Calculated properties

[HSE06] near-interfacial V_O defect containing 2 added H atoms, a-HfO2 on a-InGaZn4O7, within non-crystalline InGaZn4O7, 0.9 Å from interface no. 2 (remark: one site in one model; the passivant doesn't stay bonded at the defect): net magnetic moment (spin only) in charge state +4 = 0.00 Bohr magnetons